According to LAK ΔSCF on r2SCAN geometries, a Zn atom (neighbours O at 1.84, 1.87 and 1.96 Å; nearest metal Zn at 2.79 Å) in amorphous In-Ga-Zn oxide (In:Ga:Zn = 1:2:1) (defect-free, quenched sample 8) (remark: not checked against measurements; a learned potential made the glass) has a Zn 2p binding energy relative to the average for zinc in the defect-free film of 0.10 eV.
At the r2SCAN ΔSCF level, a Zn atom (neighbours O at 1.91, 1.91, 2.04 and 2.09 Å; nearest metal Zn at 2.68 Å) in amorphous In-Zn oxide (In:Zn = 5:1) (defect-free, quenched sample 3) (remark: not checked against measurements; a learned potential made the glass) shows a Zn 2p binding energy relative to the average for zinc in the defect-free film of -0.13 eV.
At the HSE06 ΔSCF on r2SCAN geometries level, a Zn atom (with a share of the trapped electrons; neighbours O at 1.93 and 2.05 Å; nearest metal Zn at 2.58 Å; 1.93 Å from the defect) at an O vacancy holding one H (charge -1; as H on metal; the missing O was bonded to 2 In and 2 Zn; nearest metals Zn at 1.9 Å, In at 1.9 Å, Zn at 2.1 Å, In at 2.4 Å and Zn at 2.7 Å) in amorphous indium zinc oxide with an atomic In:Zn ratio of 1:3 (remark: not checked against measurements; a learned potential made the glass; it may ionize in a larger cell; metals trap two of the electrons, and in HSE06 such forms are almost never as stable as charge +1; without the cell's charged background, about 0.2 eV higher per unit of positive charge) shows a Zn 2p binding energy relative to the average for zinc in the defect-free film of 0.19 eV.
According to LAK ΔSCF on r2SCAN geometries, a Zn atom (neighbours O at 1.90, 1.94, 1.98 and 2.11 Å; nearest metal Zn at 2.92 Å; 2.33 Å from the defect) at interstitial H (charge +1; as a hydroxyl; nearest metals Zn at 2.3 Å, Zn at 2.4 Å, Zn at 2.4 Å, Ga at 2.6 Å and Zn at 3.1 Å) in amorphous Ga-Zn oxide (Ga:Zn = 1:5) (remark: not checked against measurements; a learned potential made the glass; includes a lasting rearrangement of the glass; without the cell's charged background, about 0.2 eV higher per unit of positive charge) has a Zn 2p binding energy relative to the average for zinc in the defect-free film of -0.08 eV.